DFT results

Compound & Symmetry & Case & Method & Remark & Substitutional energy [eV] \\
\hline
RuPt9Pd2 & P4/mmm & Al substituting for Pt (site 1 of 4), 1 in 18 & HSE & doubtful: it includes the strain energy of another functional's geometry & -3.3 \\